DFT results

* BuOH adsorbed on TiN(111), with a full layer of O in the places of the next N, coverage 1.08 per nm², intact: rev-vdW-DF2 (remark: not checked against measurements; an idealized termination; a bond of the surface opens) adsorption energy, negative when adsorption is favourable -0.62 eV
* Ru(EtCp)2 adsorbed on hydroxylated bixbyite Y2O3(111), with 3.1 bridging OH per nm², associative (non-dissociative) adsorption at 0.52 nm⁻²: ωB97M-V//r2SCAN+rVV10 (remark: not checked against measurements) adsorption energy, negative when adsorption is favourable -1.25 eV
* EtSH adsorbed on α-cristobalite SiO2(101) with 4.9 F per nm², coverage 0.61 per nm², intact: ωB97M-V//r2SCAN+rVV10 (remark: not checked against measurements) adsorption energy, negative when adsorption is favourable -0.39 eV
* CF3COOH adsorbed on bare Ge(100), with buckled dimers (p(2×2)), coverage 0.78 per nm², intact: ωB97M-V//r2SCAN+rVV10 (remark: the same calculation in r2SCAN+rVV10 missed its lab check) adsorption energy, negative when adsorption is favourable -1.06 eV
* CH3C(O)CHCCH2 adsorbed on the Al/Sc termination of Al3Sc(111): rev-vdW-DF2 (remark: this method missed its lab check) surface binding energy of the adsorbate, Eb (negative if bound) -3.25 eV, energy of formation from CH4(g), H2O(g) and H2(g) 4.03 eV
* H2O adsorbed on InP(100)-(2×2), ending in P dimers with one H each, coverage 0.72 per nm², intact: rev-vdW-DF2//r2SCAN+rVV10 (remark: not checked against measurements) adsorption energy, negative when adsorption is favourable -0.36 eV
* 2,2,6,6-tetramethyl-3,5-heptanedione (enol) adsorbed on bare β-Mo2N(001), associative (non-dissociative) adsorption at 0.69 nm⁻²: r2SCAN+rVV10 (remark: this method missed its lab check; the surface is metastable, as it has a lower form) adsorption energy, negative when adsorption is favourable -3.27 eV
* Cu(hfac)2 adsorbed on Al-terminated θ-CuAl2(001) precovered with 15.9 Al per nm², 1.83 nm² cell, hfac: hexafluoroacetylacetonate: r2SCAN+rVV10//rev-vdW-DF2 (remark: the same calculation in rev-vdW-DF2 missed its lab check on clean surfaces; it may split as it lands) surface binding energy of the adsorbate, Eb (negative if bound) -4.73 eV
* C2H4 on the bare NiAl(110) surface, associative (non-dissociative) adsorption at 1.08 nm⁻²: rev-vdW-DF2 (remark: the same calculation in r2SCAN+rVV10 missed its lab check) adsorption energy, negative when adsorption is favourable -0.49 eV
* N2 adsorbed on Al/Rh-terminated RhAl(110): rev-vdW-DF2 (remark: this method missed its lab check) surface binding energy of the adsorbate, Eb (negative if bound) -0.56 eV, formation energy ΔEf with respect to gaseous NH3 and H2 1.13 eV
* Hf(NMe2)4 adsorbed on a free monolayer of MoS2, associative (non-dissociative) adsorption at 0.72 nm⁻²: ωB97M-V//r2SCAN+rVV10 (remark: not checked against measurements) adsorption energy, negative when adsorption is favourable -0.86 eV
* cod adsorbed on Pt(111), cod: 1,5-cyclooctadiene: RPBE//rev-vdW-DF2 (remark: the same calculation in rev-vdW-DF2 missed its lab check) surface binding energy of the adsorbate, Eb (negative if bound) -0.17 eV, formation energy ΔEf with respect to gaseous CH4 and H2 9.12 eV